Calculations on the Ca_Y–v_O complex in cubic yttrium sesquioxide (ground-state structure at each charge state q) with DD-r²SCAN (remark: not checked against measurements) yield a V_rel (q = 0) of 2.4 Å³.

With r²SCAN+rVV10, we obtain for the band of the Ru-F stretch of F bonded to Ru and W (mixed with the Ru-W stretch of W bonded to four F and three Ru; one mode per cell) at the reacting site before the step WF4* → WF3* + F* (earlier: WF6 dissociates at its bond to F, then the fragment gives F to the face) on Ru(0001) (clean) (slab model with a cell area of 1.0 nm²) (remark: not checked against measurements) an integrated IR absorption intensity per cell, polarised along the surface normal of 6.6 km/mol.